Calculated properties

Within rev-vdW-DF2//r2SCAN+rVV10, the ligand transfer O* + SOCl2 → O-SOCl* + Cl*, which hands Cl to a top In atom (originally bonded to 5 O) on bare bixbyite In2O3(111) (1.78 nm² cell) (remark: not checked against measurements) is found to have an adsorption energy of the unreacted molecule (negative = exothermic) of -0.86 eV.
Si-O bond breaking by H3PO4(aq) in SiO2 modeled as a SiF3-OSi(OSiH3)3 cluster (associative attack at 1 molar etchant, with 3 more water molecules included explicitly) was studied in PBE0-D3(BJ)/SMD//B3LYP-D4 (remark: this method missed its lab check), where its ΔG(separated reactants → reactant complex) at 25 °C equals 20.4 kJ mol⁻¹, its Gibbs free energy of the first intermediate (adduct) relative to the separated reactants at 25 °C equals 13.2 kJ mol⁻¹, its relative Gibbs energy of the adduct INT2 (25 °C, separated reactants as zero) equals 40.2 kJ mol⁻¹, its ΔG(TS3, Si–O cleavage) vs. separated reactants at 25 °C equals 48.6 kJ mol⁻¹ and its relative Gibbs energy of the post-reaction complex (25 °C, separated reactants as zero) equals 26.2 kJ mol⁻¹.
Scandium on the aluminum site at the (10-10) inversion domain boundary (IDB*) in AlN (aluminum nitride) (P63mc) (charge state 0) was studied in HSE06 on r2SCAN geometries (remark: not checked against measurements), where its segregation energy at the site closest to the fault plane (negative = bound) equals -0.074 eV.
Within r2SCAN+rVV10, cluster of 4 Ir atoms on Ti(0001) (lowest-energy structure found, unreacted with the surface) (remark: this method missed its lab check; the slab's magnetism may be an artefact) is found to have a binding energy per atom relative to isolated adatoms (positive = bound) of 0.18 eV, an energy to remove one atom from the cluster as an isolated adatom of 0.32 eV, a per-atom energy with the bulk metal as zero of -0.64 eV, a mean adsorption energy per atom relative to free atoms (positive = exothermic) of 8.22 eV and a ΔE of fission into supported clusters of size 2 and 2 of 0.44 eV.
Within LAK + Landauer transport, the (111) twin boundary in MnP-type NiSi (remark: the same calculation in r2SCAN missed its lab check on pure metals' clean boundaries) is found to have an area-normalized resistance of 1.62 fΩ m², a R̄ of 49.6 % and a specific Landauer conductance (per unit area) of 0.3057 ×10¹⁵ S/m².
Within HSE06, a-Al2O3/a-InGaZn4O7 interface with a nearby oxygen vacancy (distance to interface 1 = 3.7 Å, in a-InGaZn4O7, nearest neighbors 1 × In, 3 × Zn) (remark: one site in one model) is found to have a net magnetic moment (spin only) in charge state +2 of 0.00 Bohr magnetons and a closest Zn–Zn distance across the vacancy at charge +2 of 3.40 Å.
Within transition-state theory on rev-vdW-DF2//r2SCAN+rVV10, the reaction C6H9* + H2O → hexyne + OH* at a full inhibitor layer of 3-hexyne (bound by hexyne → C6H9* + ½ H2; 2.8 per nm²) on pristine TiN(100) (1.78 nm² periodic slab, gas held at 10 Pa) (remark: r2SCAN+rVV10 missed its lab check on layers' densities and losses) is found to have an Arrhenius activation energy E_a with the adsorbed state as initial state, T = 250 °C of 0.42 eV, a base-10 logarithm of the unimolecular rate constant from the adsorbed state in s⁻¹ at 250 °C of 8.8, a decadic logarithm of the reverse reaction rate constant, k in s⁻¹, at 250 °C of 5.5, an Arrhenius desorption energy E_des of the gaseous product, T = 250 °C of 0.98 eV, a log10 of the rate coefficient for desorption of the gaseous product in s⁻¹ at 250 °C of 8.7 and a log10 of the reactive sticking probability at 250 °C of -0.1.
the reaction H2* → 2 H* on Ru(0001) precovered with 1.9 dmbd per nm² (1.59 nm² cell, dmbd: 2,3-dimethylbutadiene) was studied in harmonic transition-state theory on RPBE//rev-vdW-DF2, where its log10 of the reverse reaction rate per site in s⁻¹ at unit coverages and 300 °C equals 7.4 and its log10(reaction probability per collision from the gas) at 300 °C, site blocking by the layer ignored equals -0.5.
Within r2SCAN+rVV10//rev-vdW-DF2, the reaction of adsorbed cyclo[C(CHCH)CCHCHCHCH] with adsorbed O to adsorbed cyclo[C(CHCH)CCCHCHCH] and OH on Mo(321) (remark: the same calculation in rev-vdW-DF2 missed its lab check) is found to have an activation energy relative to the separately adsorbed reactants of 1.14 eV.
Within DD-r2SCAN, Zn_Hf in HfSiO4 (hafnium silicate) (I41/amd) (most stable geometry for each charge state) (remark: not checked against measurements) is found to have a lowest principal value of the defect elastic dipole, q = -2, Fermi energy at the valence-band maximum (expansion positive) of 1.5 eV, a middle of the three eigenvalues of the elastic dipole P, charge state q = -2, Fermi level pinned at the VBM, P > 0 for expansion of 1.5 eV and a highest principal component of the elastic dipole tensor, P_max (charge state -2, Fermi level at the valence band maximum, positive for expansion of the host) of 9.5 eV.
Within rev-vdW-DF2 with HSE06 band edges, Cu_i in tetragonal rutile tin dioxide (using elemental reference phases for the atomic chemical potentials) (remark: a lower state may be missing; not checked against measurements) is found to have a defect formation energy at mid-gap of 0.69 eV and a preferred defect charge q with the electron chemical potential at mid-gap of 2 e.
Within harmonic transition-state theory on rev-vdW-DF2, cyclo[CCHCHCHCH]* → CHCHCHCHC* on Ni(111) (remark: this method missed its lab check on barriers) is found to have a log10(k_f/s⁻¹) at 200 °C of 7.0, a log10(k_f/s⁻¹) at 300 °C of 8.0, a log10(k_f/s⁻¹) at 400 °C of 8.7 and a log10(k_rev/s⁻¹) at 300 °C of 5.7.
Within rev-vdW-DF2, gamma-Zn11Ni2 (remark: not checked against measurements) is found to have a harmonic-level free energy change on formation from the elements at 200 °C of -0.133 eV atom⁻¹, a harmonic-level free energy change on formation from the elements at 300 °C of -0.130 eV atom⁻¹ and a harmonic-level free energy change on formation from the elements at 400 °C of -0.127 eV atom⁻¹.
Within r2SCAN, the metal atom (of those within 4 Å) whose 1s level changes most at interstitial H (charge +1) in amorphous In-Zn mixed oxide with a molar In-to-Zn ratio of 1:3 (remark: such values missed their lab check; a learned potential made the glass; some sites include a lasting rearrangement of the glass) is found to have a magnitude of the ⁶⁷Zn quadrupole coupling constant C_Q, averaged over 15 sites where the metal is Zn of 24.7 MHz, a minimum magnitude of the ⁶⁷Zn quadrupolar coupling constant C_Q over 15 sites where that atom is Zn of 7.5 MHz, a largest absolute ⁶⁷Zn quadrupole coupling constant C_Q among 15 sites occupied by Zn of 41.9 MHz and a ⁶⁷Zn C_Q magnitude std. dev. (1σ, 15 Zn sites) of 10.9 MHz.
wurtzite GaN with Zn on 12.5% of the cation sites and compensating vacancies on 4.17% of the N sites (0 GPa, one Ga42Zn6N46 quasirandom supercell, lowest of the unconstrained ferroelectric switching paths found, 48 formula units) was studied in PBEsol (remark: not checked against measurements), where its ΔE_sw (switching barrier) equals 97.9 meV per formula unit.
The (Sn_Si–Mg_Si) defect complex in α-quartz silica (overall spin moment 2 μB when the defect charge is +2, 1 μB when it is +1, metastable arrangement when it is +1) was studied in HSE06 (remark: it has rearranged away from the named sites; the same atoms are lower as another defect), where its mass-weighted atomic displacement between the relaxed +2 and +1 charge states equals 2.81 amu^½ Å and its largest atomic displacement between the +2 and +1 charge states equals 0.22 Å.